Calculated properties

| Compound | Space group | Theory | Remark | Formation energy per atom [eV/atom] |
|---|---|---|---|---|
| PbSnZn2S4 | R3m, rhombohedral | SevenNet-l3i5 (machine-learned potential) | doubtful: it relaxed to a cell whose proportions differ from the given one's by over 8% | -0.5 |
| Ca2Co2O5 | P4/mmm, tetragonal | OFR2 | not the ground state; doubtful: it includes the strain energy of another functional's geometry | -1.9 |
| RuNiCoGa | F-43m, cubic | r²SCAN+rVV10 | - | -0.1 |
| MoGa | R-3m, rhombohedral | MACE-MPA-0 (machine-learned potential) | - | 0.0 |
| MgSc2SnO6 | R3, rhombohedral | SevenNet-l3i5 (machine-learned potential) | - | -2.8 |
| BaMgZn5P2 | P4/mmm, tetragonal | r²SCAN | doubtful: it includes the strain energy of another functional's geometry | -0.4 |
| TiSi3C4 | Amm2 | HSE06 | doubtful: it includes the strain energy of another functional's geometry | -0.2 |
| Ca3STe2 | P-3m1, trigonal | r²SCAN | - | -2.1 |
| SnY4S7 | P-3m1 | r²SCAN+rVV10 | - | -2.0 |
| YMn2C2 | I4/mmm, tetragonal | PBEsol | - | -0.3 |
| Zr2NbMn2 | Immm, orthorhombic | HSE06 | - | 0.7 |
| AgFeI4 | C2, monoclinic | r²SCAN | doubtful: it includes the strain energy of another functional's geometry | -0.5 |
| CdAuSn | F-43m, cubic | AM05 | - | -0.2 |
| MnFe2PdCo2 | P4mm, tetragonal | rVV10 | - | 0.0 |
| CoAl2SO8 | Cmmm | PBEsol | - | -1.8 |
| ScIn2Al2As5 | R3m, rhombohedral | PBEsol | - | -0.4 |